Calculated properties

Within r2SCAN, Hf6CuSn2 (P-62m) is found to have a unscreened plasma energy of free electrons of 3.51 eV, a least unscreened plasma energy over polarisations of 1.90 eV, a lowest plasmon of 16.28 eV, a sunlight absorbed by an opaque piece of 46 %, a daylight through a 10 nm film of 24 % and a width of hyperbolic range of 0.00 eV.
C3H10BaNO9P3 (P-1) was studied in r2SCAN+rVV10 shifted to the HSE06 gap, where its onset of direct absorption at 1 per μm equals 7.75 eV, its calculated onset above band gap equals 0.08 eV, its onset of direct absorption at 10 per μm equals 8.39 eV, its direct absorption at 589 nm equals 0.00 per μm and its efficiency of an ideal solar cell 0.5 μm thick by direct absorption equals 0.0 %.